First-principles data

Task: estimate the HSE06 on r²SCAN+rVV10 geometries result for Ce-alloyed polar Pca2₁ HfO₂ with Ce on 9.38% of cation sites (zero pressure, single Hf₂₉Ce₃O₆₄ SQS realization, uniform (no nucleation or domain walls) switching through the tetragonal phase) (remark: not checked against measurements).
Answer: polarization reversal barrier 59.2 meV per formula unit

Q: What does rev-vdW-DF2 give for *MoOI₂ → *MoOI + *I over Mo(321) (remark: this method missed its lab check; a bond is so stretched that an adsorbate may be little more than its pieces)?
A: The E_TS − E_IS, with the adsorbed reactant as initial state is 0.06 eV.

Q: What does transition-state theory on r²SCAN+rVV10 give for the reaction Hf(NMe2)4 → C8H23HfN4* + H* (by C-H scission; Hf(NMe2)4 = tetrakis(dimethylamido)hafnium) at a full inhibitor layer of 1,3-dimethylimidazol-2-ylidene (bound by IMe → C5H7N2* + ½ H2; 3.4 per nm²) on bare W(110) (1.48 nm² cell, gas at 10 Pa) (remark: not checked against measurements; with estimated vibrations)?
A: The activation energy of the reaction from the adsorbed state, from the local Arrhenius slope at 250 °C is 1.44 eV, the log₁₀ of the Arrhenius prefactor for the surface reaction starting from the adsorbed state, in s⁻¹, at 250 °C is 8.5, the log10 of the first-order rate constant for reaction of the adsorbed species, in s⁻¹, at 250 °C is -5.4, the log10 k_r (reverse reaction, k_r in s⁻¹) at 250 °C is 5.8 and the base-10 logarithm of the reactive sticking coefficient, 250 °C is -18.3.

Q: What does scalar-relativistic r²SCAN give for an isolated pair of neutral Ga and Kr atoms (lowest electronic state found, positive if the Kr end is positive)?
A: The net electric dipole at a pair distance of 0.6 Å is 2.17 D, the net electric dipole at a pair distance of 0.7 Å is 2.91 D, the net electric dipole at a pair distance of 0.8 Å is 3.41 D, the net electric dipole at a pair distance of 0.9 Å is 3.92 D, the net electric dipole at a pair distance of 1 Å is 4.33 D and the net electric dipole at a pair distance of 1.1 Å is 4.66 D.

Task: estimate the PBEsol + Boltzmann transport with a constant relaxation time result for Hf5Ir3 (P63/mcm) (r2SCAN structure) (remark: the same calculation in r2SCAN missed its lab check on Hall coefficients for a constant mean free path; so anisotropic that a polycrystal's value can lie far from the mean).
Answer: ordinary Hall coefficient R_0 at 295 K in a weak field parallel to a (negative for electron-like carriers) 3.15 ×10⁻¹⁰ m³/C, initial slope dρ_H/dB of the ordinary Hall resistivity at 295 K for B ∥ c (negative if electron-like) -17.1 ×10⁻¹⁰ m³/C and orientation-averaged normal Hall coefficient at 295 K (low field, negative for n-type conduction) -3.59 ×10⁻¹⁰ m³/C

Q: What does binary-encounter-Bethe (BEB) theory on Hartree-Fock orbitals with an ωB97M-V threshold give for gaseous Ru(C4H6)(CO) (name: (butadiene)(carbonyl)ruthenium) (remark: not checked against measurements; Hartree-Fock's electronic state may differ from DFT's)?
A: The total electron ionization (EI) cross-section maximum is 18.2 Å² and the electron energy at the peak of the ionisation cross section is 77 eV.

Q: What does LC-ωPBE-D3(BJ)/SMD//B3LYP-D4 give for the aqueous reaction SiF3(CH2CH2SiH3) + H2O → SiH3(CH2CH3) + SiF3(OH) (undissociated molecules at 1 mol/L in pure water, no explicit solvent) (remark: checked against only a few measurements)?
A: The change in Gibbs energy on reaction at 25 °C is -86.6 kJ/mol.

Q: What does harmonic transition-state theory on r²SCAN+rVV10//rev-vdW-DF2 give for the reaction SiH2Cl2* → SiHCl2* + H* on Ni-terminated δ-Ni2Si(100) (axes b < a < c) (remark: the same calculation in rev-vdW-DF2 missed its lab check on barriers; it probably has a faster way to split)?
A: The 200 °C forward rate constant, log10(k/s⁻¹) is 12.3, the 300 °C forward rate constant, log10(k/s⁻¹) is 12.4, the 400 °C forward rate constant, log10(k/s⁻¹) is 12.5, the 300 °C reverse rate constant per site at unit coverages, log10(k/s⁻¹) is 9.9 and the log10 of the reactive uptake coefficient per gas-surface collision at T = 300 °C is 0.0.

Q: What does a collision-limit estimate on CCSD(T)//PBE0-D3(BJ) give for the gas-phase reaction BHEt2 → BHEt + Et (remark: not checked against measurements)?
A: The upper-limit estimate of log10(k_∞ / s⁻¹) at T = 200 °C is -26.0, the upper-limit estimate of log10(k_∞ / s⁻¹) at T = 300 °C is -17.9 and the upper-limit estimate of log10(k_∞ / s⁻¹) at T = 400 °C is -12.3.

Q: What does LAK on r²SCAN geometries give for an O atom (neighbours In at 2.05 Å (which has 4 O), Zn at 2.06 Å (4 O), In at 2.16 Å (5 O), In at 2.38 Å (6 O); 2.68 Å from the defect) at interstitial H (charge 0; as H on metal; nearest metals Zn at 1.7 Å, Ga at 3.0 Å, Zn at 3.4 Å, In at 3.4 Å and In at 3.5 Å) in amorphous In-Ga-Zn oxide (In:Ga:Zn = 2:1:2) (remark: a learned potential made the glass; the structure isn't a minimum in HSE06; this form is never the stable one in HSE06)?
A: The s-orbital spin population in the atom's PAW sphere is 0.004 electrons and the p-orbital spin population in the atom's PAW sphere is 0.077 electrons.

Q: What does HSE06 on r²SCAN geometries give for an O atom (bonded to 3 In and 1 Zn; 2.81 Å from the defect) at an O vacancy (charge +2; the missing O was bonded to 4 In; nearest metals In at 2.3 Å, In at 2.4 Å, In at 2.5 Å, In at 2.6 Å and In at 3.6 Å) in amorphous InGaZnO_x (In/Ga/Zn molar ratio 3/1/1) (remark: such values missed their lab check; a learned potential made the glass)?
A: The ¹⁷O C_Q is 4.75 MHz.

Q: What does PBEsol on HSE06 geometries give for a V_{Si}-V_{N} pair in sinoite (disilicon dinitride oxide) (charge +1, spin 1, about C1 symmetry, nucleus: Si with 2 O at 1.63 to 1.64 Å and 2 N at 1.72 to 1.93 Å, part of the defect, 3.31 Å from the atom with the most spin) (remark: the isotropic part lacks core polarization)?
A: The isotropic hyperfine interaction with the ²⁹Si nucleus is -9.11 MHz and the silicon-29 dipolar hyperfine coupling constant (A∥ − A_iso)/2 is -1.57 MHz.

Q: What does r2SCAN give for an O atom (bonded to 2 Ga and 1 Zn; 2.88 Å from the defect) at interstitial H (charge -1; as H on metal; nearest metals Ga at 1.7 Å, Ga at 2.0 Å, Ga at 2.5 Å, Zn at 2.9 Å and Ga at 3.1 Å) in amorphous oxide of Ga and Zn in the atomic ratio 5:1 (remark: such values missed their lab check; a learned potential made the glass; usually not the lowest form at this charge)?
A: The ¹⁷O C_Q is 3.38 MHz and the quadrupolar asymmetry parameter η_Q is 0.20.

Q: What does PBE0-D3(BJ) give for the gas-phase reaction Al(vinyl)Cl2 → AlHCl2 + C2H2?
A: The transition-state imaginary wavenumber (magnitude) is 683 cm-1, the length of the C-H bond being cleaved at the first-order saddle point is 1.847 Å, the length of the Al-C bond being cleaved at the first-order saddle point is 2.084 Å and the transition-state Al-H bond length (bond being formed) is 1.627 Å.

Q: What does a mean-field microkinetic model on RPBE//rev-vdW-DF2 (worse than guessing on published processes) give for thermal ALD of NiAl on Al/Ni-terminated NiAl(110) from Ni(EtCp)2, then AlI3, then H2 (doses: 10 Pa for 2 s then 100 Pa for 10 s then 100 Pa for 10 s, with 5 s purges) (remark: this model missed its lab check; growth from the precursor alone may be false; the model has no sink for the precursor's carbon, so any that stays limits growth; no growth of NiAl; that may be false, as this functional puts deposition too far uphill)?
A: The net Al atom uptake per ALD cycle at 100 °C is 0.00 atoms/nm², the net Ni atom uptake per ALD cycle at 100 °C is 0.00 atoms/nm², the net Al atom uptake per ALD cycle at 200 °C is 0.00 atoms/nm², the net Ni atom uptake per ALD cycle at 200 °C is 0.00 atoms/nm², the net Al atom uptake per ALD cycle at 300 °C is 0.00 atoms/nm² and the net Ni atom uptake per ALD cycle at 300 °C is 0.00 atoms/nm².

Q: What does r2SCAN give for an In atom (bonded to 5 O; 3.27 Å from the defect) at interstitial H (charge -1; as H on metal; nearest metals In at 1.9 Å, Zn at 1.9 Å, Zn at 3.0 Å, In at 3.1 Å and In at 3.3 Å) in amorphous InGaZnO_x (In/Ga/Zn molar ratio 5/1/6) (remark: not checked against measurements; a learned potential made the glass; usually not the lowest form at this charge; without the cell's charged background, about 0.2 eV higher per unit of positive charge; with the core hole its sign may differ)?
A: The In 1s BE shift (initial state only) vs. mean In BE of the defect-free film is 0.08 eV and the In 1s BE shift (initial state only, same atom, defective minus pristine) is -0.03 eV.

Q: What does r²SCAN on r²SCAN+rVV10 geometries give for a substrate-free HfO₂ film 8 cation layers thick, cut parallel to the (112) plane of the tetragonal P42/nmc crystal (hkl in the 3.6 × 3.6 × 5.2 Å cell setting, O → 2 F substitution at a coverage of 1 per 36 Å² on each surface) (remark: not checked against measurements; it may have no barrier to the lower form; only metastable)?
A: The γ_surf (mean of both faces, relative to the crystal and free HF and H2O at 0 K) is 0.28 J/m^2, the relative energy ΔE with the bulk m-phase (P21/c) and isolated HF and H₂O at 0 K as reference states is 228.0 meV per cation, the energy of the exchange reaction between the bare film and HF, evolving H₂O, per O replaced by 2 F (negative if exothermic) is -3.519 eV and the magnitude of the vacuum-level offset between the two faces is 0.02 eV.

Q: What does PBE0-D3(BJ) give for the gas-phase reaction Sr(NH2)2 → Sr(NH2) + NH2 (remark: not checked against measurements)?
A: The bond dissociation energy at 298 K (as an enthalpy) is 290.1 kJ/mol and the ΔS(298 K, 1 bar) for the reaction is 131 J/(mol K).

Task: estimate the r²SCAN on rescaled PBEsol geometries result for a free-standing (110) nanofilm (thickness 2.99 nm) of cobalt aluminide (CoAl) (Pm3̄m, cubic) (number of atomic layers N = 15) (remark: this method missed its lab check on elements' work functions).
Answer: workfunction ϕ 4.92 eV

Q: What does r²SCAN+rVV10 give for Al₀.₇₅Sc₀.₂₅N (wurtzite), Ga content 16.7% of cation sites ((0001) thin film under -3% biaxial strain, one quasirandom Al₂₈Sc₁₂Ga₈N₄₈ supercell) (remark: not checked against measurements)?
A: The lattice parameter a is 3.131 Å and the unit-cell dimension along the c axis is 5.190 Å.

Q: What does r2SCAN give for amorphous Ru₄₆W₂₈N₂₆ with one W atom replaced by Cu (averaged over the different sites) (remark: a learned potential made the glass)?
A: The atoms-in-molecules (AIM) charge on Cu is 0.33 e, the V_Bader(Cu) is 11.1 Å^3, the m_Cu is 0.0 μB and the first-neighbour distance of the Cu atom is 2.02 Å.

Q: What does optB88-vdW//rev-vdW-DF2 give for the reaction CH2N* → CH2* + N* on Al-terminated Al3Ta(110) (remark: the same calculation in rev-vdW-DF2 missed its lab check)?
A: The E_TS − E_IS, with the adsorbed reactant as initial state is 1.21 eV.

Q: What does r²SCAN+rVV10 give for (cyclopentadienyl)tris(dimethylamido)hafnium adsorbed on a full inhibitor layer of butanethiol (bound by BuSH → C4H9S* + ½ H2; 6.1 per nm²) on bare Cu(111) (1.48 nm² cell) (remark: not checked against measurements)?
A: The adsorption energy for molecular (undissociated) adsorption, negative if favourable is -0.48 eV.

Task: estimate the HSE06-D3(BJ)//r²SCAN+rVV10 result for the reaction O-H* + Si2H6 → O-SiH3* + SiH4 (first ligand exchange) on α-cristobalite SiO2(101) with 4.9 single silanols per nm² (1.63 nm² cell) (remark: not checked against measurements).
Answer: ΔE_ads before reaction (negative if bound) -0.43 eV, reaction energy ΔE, separated reactants → separated products -0.96 eV, E_rxn with the gaseous product still adsorbed, relative to the separated reactants -1.25 eV and desorption energy of the gaseous product 0.29 eV

Q: What does HISS give for interstitial oxygen in amorphous gallium zinc oxide (Ga:Zn = 1:1) (local structure when q = 0: peroxide unit, O–Ga/O–Zn = 1.91/2.00 Å for one O and 1.89/2.32 Å for the other, E_C − E_F = 0, energy referred to ½O₂) (remark: a learned potential made the glass; not checked against measurements, and a related check on crystals missed; one site in one model)?
A: The formation energy in charge state 0 is 0.88 eV and the formation energy in charge state -2 is -2.86 eV.

Q: What does r2SCAN give for interstitial O in amorphous InGaZnO₄ (cooling rate of 3 × 10¹² K/s) (peroxide site, bond lengths at q = 0: O(1)–Zn 2.05 Å, O(1)–In 2.24 and 2.26 Å, O(2)–In 2.13 and 2.17 Å) (remark: a learned potential made the glass; not checked against measurements, and a related check on crystals missed; one site in one model; includes a lasting rearrangement of the glass)?
A: The trap level E_t − E_v (0/2−) is 0.74 eV.

Task: estimate the ωB97M-V/SMD//B3LYP-D4 with 12 explicit outer waters result for the dissociation of aqueous [MoO(O₂)₂(H₂O)₂] into H⁺ and [MoO(O₂)₂(OH)(H₂O)]⁻ (ligand, in any protonation state: peroxide) (remark: this method missed its lab check; the method's mean absolute error on like measurements is 1.6 log units).
Answer: pK_a at 25 °C 2.6 and ΔG°_rxn(25 °C) 15.1 kJ/mol

Q: What does r²SCAN+rVV10 give for Sb-doped monoclinic HfO₂ (P21/c) with Sb on 18.8% of cation sites and charge-compensating vacancies on 4.69% of O sites (zero pressure, one Hf₂₆Sb₆O₆₁ SQS) (remark: not checked against measurements)?
A: The mean optical dielectric constant is 4.87.

Task: estimate the r²SCAN ΔSCF result for an O atom (neighbours Ga at 1.83 Å (which has 5 O), Ga at 1.86 Å (4 O), Zn at 2.06 Å (5 O)) in amorphous InGaZnO_x (In/Ga/Zn molar ratio 1/4/1) (pristine, quenched model 1) (remark: not checked against measurements; a learned potential made the glass).
Answer: E_B(O 1s) − ⟨E_B(O 1s, defect-free film)⟩ -0.25 eV

Task: estimate the r²SCAN+rVV10//rev-vdW-DF2 result for the elementary step Al(N(CH₃)₂)I2* → I* + Al(N(CH₃)₂)I* on the Al termination of Al₃Ti(110) (remark: the same calculation in rev-vdW-DF2 missed its lab check).
Answer: E_TS − E_IS, with the adsorbed reactant as initial state 0.06 eV and energy of the activated complex relative to the reactant in the gas phase -2.74 eV

Q: What does r²SCAN+rVV10//rev-vdW-DF2 give for surface decomposition of CH₃NH* to CH₂NH* + H* on the Si termination of NbSi₂(101̄2) (remark: the same calculation in rev-vdW-DF2 missed its lab check)?
A: The E_TS − E_IS, with the adsorbed reactant as initial state is 1.31 eV.

Task: estimate the r2SCAN result for an In atom (neighbours O at 1.97, 2.09, 2.10, 2.23 and 2.33 Å; nearest metal In at 3.13 Å; 2.97 Å from the defect) at interstitial H (charge 0; as H on metal; nearest metals Zn at 1.8 Å, In at 2.4 Å, Ga at 2.7 Å, In at 3.0 Å and Ga at 3.1 Å) in amorphous InGaZnO_x (In/Ga/Zn molar ratio 10/1/1) (remark: a learned potential made the glass; this method's Ga and In couplings were 30 to 70% too small in two measured radicals; the isotropic part lacks core polarization; this form is never the stable one in HSE06).
Answer: ¹¹⁵In hyperfine tensor average (A_xx + A_yy + A_zz)/3 -25.1 MHz, smallest-magnitude eigenvalue of the In-115 hyperfine matrix -24.0 MHz, ¹¹⁵In hyperfine coupling tensor principal component (intermediate in magnitude) -24.6 MHz and ¹¹⁵In hyperfine coupling tensor principal component (largest in magnitude) -26.6 MHz